Simulation summary

We ran DFT (r2SCAN) on ScMgPdAu (F-43m) and found that its real part ε_1 of the complex permittivity for 633 nm light is -6.5 and its imaginary part of the dielectric function at 633 nm is 5.2. We ran DFT (r2SCAN) on Sc3HfIn (P21/m, No. 11) and found that its plasma frequency is 1.39 eV, its RMS Fermi velocity is 1.44 ×10⁵ m/s, its figure of merit ρ_0λ is 39.1 ×10⁻¹⁶ Ω m², its plasma frequency along the direction where it is lowest is 1.00 eV, its Drude plasma energy (maximum over directions) is 1.86 eV and its resistivity–mean free path product along the best axis is 22.3 ×10⁻¹⁶ Ω m². We ran DFT (r2SCAN) on V5WMn4 (P4/mmm, No. 123) and found that its ΔH_f is -0.18 eV/atom. When Cu3PtO6 (R3, No. 146) is calculated with DFT (r2SCAN), the ΔH_f is -0.60 eV/atom. We ran r2SCAN+U on ZnFeSnO4 (P4122, No. 91) and found that its elastic constant C11 is 248 GPa, its elastic constant C12 is 109 GPa, its elastic constant C13 is 129 GPa, its elastic constant C33 is 218 GPa, its elastic constant C44 is 75.1 GPa and its elastic constant C66 is 46.3 GPa. When Rb3Mn2Br7 (I4/mmm) is calculated with r2SCAN+U+rVV10, the V_zz(Mn) is -0.93 ×10²¹ V/m², the electric field gradient asymmetry η at the manganese nucleus is 0.00, the absolute value of eQV_zz/h at the manganese nucleus is 7.44 MHz and the max. NQR freq. (Mn) is 2.23 MHz. When NiPd2Pt3 (C2/c) is calculated with DFT (r2SCAN), the plasma frequency is 4.47 eV, the RMS Fermi velocity is 3.15 ×10⁵ m/s, the figure of merit ρ_0λ is 9.60 ×10⁻¹⁶ Ω m², the plasma frequency along the direction where it is lowest is 3.66 eV, the Drude plasma energy (maximum over directions) is 4.87 eV and the resistivity–mean free path product along the best axis is 8.26 ×10⁻¹⁶ Ω m². When Li2CdSiO4 (Pmn21) is calculated with DFT (r2SCAN), the bulk-to-shear modulus ratio is 2.10, the P-wave velocity V_P is 5.95 km/s, the transverse sound velocity is 3.21 km/s, the average sound speed v_avg is 3.58 km/s, the T_D is 481 K and the glass limit of κ_lat is 1.4 W/(m·K).